{"formula": "Cu4NiIn3Te8", "sg": "P-4", "xc": "r2SCAN meta-GGA", "bulk modulus [GPa]": 51}